{"compound": "a-InGaZnO4", "system": "In atom (bonded to 5 O at 2.07 to 2.37 Å), non-defective cell, melt-quench realization 3", "method": "DFT-r2SCAN", "remark": "such values missed their lab check, which had only other elements; a learned potential made the glass", "¹¹⁵In quadrupolar coupling constant C_Q [MHz]": 156, "electric field gradient asymmetry parameter": 0.79}